| Crystal | System | Functional | Remark | Result |
|---|---|---|---|---|
| tetragonal SnO2 (P42/mnm) with 4.17% of the Sn atoms replaced by P (1.1×10²¹ cm⁻³) | periodically repeated neutral dopants, lattice constants fixed at the undoped r2SCAN values, no SOC | TASK on r2SCAN geometries | not checked against measurements | number of free electrons per dopant atom 1 |
| 3C-SiC crystal (F-43m) with 1.5×10²¹ bismuth atoms per cubic centimeter incorporated on 3.12% of its silicon sites | periodically repeated neutral dopants, lattice constants fixed at the undoped r2SCAN values, no SOC | TASK on r2SCAN geometries | not checked against measurements | number of free electrons per dopant atom 1 |
| S-substituted GaN (P63mc, N-site dopant fraction 2.08%, dopant density 9.2×10²⁰ cm⁻³) | periodically repeated neutral dopants, lattice constants fixed at the undoped r2SCAN values, no SOC | LAK on r2SCAN geometries | not checked against measurements | number of free electrons per dopant atom 1 |
| β-phase Ga2O3 (C2/m) at a doping level of 1.6×10²¹ cm⁻³ (H substituting for 2.78% of the O atoms) | periodically repeated neutral dopants, site with 3 Ga neighbors (1 tetrahedrally coordinated), r2SCAN lattice constants of the pristine host, site symmetry m, no SOC | TASK on r2SCAN geometries | not checked against measurements; another form is close in energy, and other methods may prefer it | number of free electrons per dopant atom 1 |
| heavily doped β-Ga2O3 (C2/m) in which Ce occupies 2.5% of the Ga positions (N_Ce = 9.5×10²⁰ cm⁻³) | ordered neutral dopants, site CN = 6 (O neighbors), undoped-host lattice (r2SCAN), w/o SOC | LAK on r2SCAN geometries | not checked against measurements; one dopant per cell can't show mixed charge states; dopant states pin the Fermi level, so the carrier count is an estimate | number of free electrons per dopant atom 0.26 |
| 3C-SiC (F-43m) with Bi on 6.25% of the Si sites (3.0×10²¹ cm⁻³) | periodic array of neutral dopants, at the undoped r2SCAN lattice, no spin-orbit coupling | r2SCAN meta-GGA | not checked against measurements | number of free electrons per dopant atom 1 |
| Hf-substituted ZnO (P63mc, Zn-site dopant fraction 1.39%, dopant density 5.9×10²⁰ cm⁻³) | periodically repeated neutral dopants, lattice constants fixed at the undoped r2SCAN values, no SOC | r2SCAN meta-GGA | not checked against measurements | number of free electrons per dopant atom 2 |
| SiGe (F-43m) with P on 1.56% of the Ge sites (3.7×10²⁰ cm⁻³) | ordered alloy, periodic array of neutral dopants, at the undoped r2SCAN lattice, no spin-orbit coupling | TASK on r2SCAN geometries | not checked against measurements | number of free electrons per dopant atom 1 |
| InGaZnO4:W (R3m, 25% substitution on the In site, [W] = 3.1×10²¹ cm⁻³) | Ga and Zn on separate crystal planes, periodically arranged neutral dopants, cell fixed to the undoped r2SCAN one, spin-orbit interaction omitted | r2SCAN meta-GGA | not checked against measurements; one dopant per cell can't show mixed charge states; dopant states pin the Fermi level, so the carrier count is an estimate | number of free electrons per dopant atom 0.21 |
| InGaZnO4 (R3m) doped with hafnium to 4.9×10²⁰ atoms/cm³ (4% of the gallium sites) | Ga and Zn on separate crystal planes, periodically arranged neutral dopants, cell fixed to the undoped r2SCAN one, spin-orbit interaction omitted | LAK on r2SCAN geometries | not checked against measurements | number of free electrons per dopant atom 1 |
| Se-substituted InAs (F-43m, 3.7% Se occupancy on the As site, 6.6×10²⁰ cm⁻³) | ordered neutral dopants, r2SCAN+rVV10 lattice parameters of the pristine host, spin-orbit coupling neglected | LAK on r2SCAN geometries | not checked against measurements | number of free electrons per dopant atom 1 |
| P-doped 4H-SiC (P6₃mc, 1.0×10²¹ cm⁻³, 2.08% of Si sites substituted) | neutral dopant in a periodic supercell, quasi-cubic site with 4 C neighbors, undoped r2SCAN lattice parameters, 3m site symmetry, without SOC | TASK on r2SCAN geometries | not checked against measurements; another form is close in energy, and other methods may prefer it | number of free electrons per dopant atom 1 |
| Ge-substituted ZnO (P63mc, Zn-site dopant fraction 2.08%, dopant density 8.8×10²⁰ cm⁻³) | periodically repeated neutral dopants, lattice constants fixed at the undoped r2SCAN values, no SOC | LAK on r2SCAN geometries | not checked against measurements | number of free electrons per dopant atom 2 |
| Nb-substituted ZnO (P63mc, Zn-site dopant fraction 2.08%, dopant density 8.8×10²⁰ cm⁻³) | periodic array of neutral dopants, at the undoped r2SCAN lattice, site symmetry m, no spin-orbit coupling | LAK on r2SCAN geometries | not checked against measurements; another form is close in energy, and other methods may prefer it; one dopant per cell can't show mixed charge states | number of free electrons per dopant atom 2 |
| InGaZnO4 (R3m) doped with hafnium to 7.7×10²⁰ atoms/cm³ (6.25% of the zinc sites) | Ga and Zn on separate crystal planes, periodically arranged neutral dopants, cell fixed to the undoped r2SCAN one, spin-orbit interaction omitted | TASK on r2SCAN geometries | not checked against measurements | number of free electrons per dopant atom 2 |
| InGaZnO4 (R3m) doped with titanium to 7.7×10²⁰ atoms/cm³ (6.25% of the gallium sites) | Ga and Zn on separate crystal planes, periodically arranged neutral dopants, cell fixed to the undoped r2SCAN one, spin-orbit interaction omitted | TASK on r2SCAN geometries | not checked against measurements; one dopant per cell can't show mixed charge states; dopant states pin the Fermi level, so the carrier count is an estimate | number of free electrons per dopant atom 0.88 |
| P-substituted SiGe (F-43m, 3.7% P occupancy on the Si site, 8.7×10²⁰ cm⁻³) | ordered alloy, periodically repeated neutral dopants, lattice constants fixed at the undoped r2SCAN values, no SOC | HSE06 on r2SCAN geometries | not checked against measurements | number of free electrons per dopant atom 1; theoretical host bandgap before doping 1.100 eV |
| InGaZnO4 (R3m) with Ce on 11.1% of the Ga sites (1.4×10²¹ cm⁻³) | crystal with Ga and Zn in separate layers, periodic array of neutral dopants, at the undoped r2SCAN lattice, no spin-orbit coupling | TASK on r2SCAN geometries | not checked against measurements; one dopant per cell can't show mixed charge states; dopant states pin the Fermi level, so the carrier count is an estimate | number of free electrons per dopant atom 0.19 |
| InGaZnO4:La (R3m, 25% substitution on the Zn site, [La] = 3.1×10²¹ cm⁻³) | Ga and Zn on separate crystal planes, periodically arranged neutral dopants, cell fixed to the undoped r2SCAN one, spin-orbit interaction omitted | LAK on r2SCAN geometries | not checked against measurements | number of free electrons per dopant atom 1 |
| 4H-SiC (P63mc) with N on 2.78% of the C sites (1.3×10²¹ cm⁻³) | periodic array of neutral dopants, site beside 4 Si (hexagonal), at the undoped r2SCAN lattice, site symmetry 3m, no spin-orbit coupling | HSE06 on r2SCAN geometries | not checked against measurements; another form is close in energy, and other methods may prefer it | number of free electrons per dopant atom 1 |
| InGaZnO4:Si (R3m, 25% substitution on the In site, [Si] = 3.1×10²¹ cm⁻³) | Ga and Zn on separate crystal planes, periodically arranged neutral dopants, cell fixed to the undoped r2SCAN one, spin-orbit interaction omitted | HSE06 on r2SCAN geometries | not checked against measurements | number of free electrons per dopant atom 1; theoretical host bandgap before doping 2.996 eV |
| β-phase Ga2O3 (C2/m) at a doping level of 3.2×10²¹ cm⁻³ (F substituting for 5.56% of the O atoms) | periodically repeated neutral dopants, site with 3 Ga neighbors (1 tetrahedrally coordinated), r2SCAN lattice constants of the pristine host, site symmetry m, no SOC | r2SCAN meta-GGA | not checked against measurements; another form is close in energy, and other methods may prefer it | number of free electrons per dopant atom 1 |
| 3C-SiC (space group F-43m) with 1.56% of the C atoms replaced by N (7.6×10²⁰ cm⁻³) | periodically repeated neutral dopants, lattice constants fixed at the undoped r2SCAN values, no SOC | r2SCAN meta-GGA | not checked against measurements | number of free electrons per dopant atom 1 |
| 0.781 at.% As-substituted Ge (Fd-3m, impurity density 3.4×10²⁰ cm⁻³) | periodic dopants in charge state q = 0, undoped lattice parameters from r2SCAN, w/o SOC, CB edge taken as Ec(L) | LAK on r2SCAN geometries | not checked against measurements | number of free electrons per dopant atom 1 |